{"compound": "Mg₅N₅Np", "space_group": "#12", "method": "r2SCAN", "E_f [eV per atom]": -1.07}